With r2SCAN meta-GGA, we obtain for substitutional Ru on the Sc site at the Al3Sc(111)/Ti(0001) coincidence interface (one solute atom per 0.87 nm², matched at 1:4 surface cells, rotated by 0°, Ti strained by -1.6% and -1.6%) (remark: not checked against measurements; an idealized interface, with no sites tried inside the Ti; the conductor would break within itself first) an E_seg,FS referenced to a substitutional solute in bulk Al3Sc, solute on the Ti fracture surface, negative if attractive of 1.11 eV.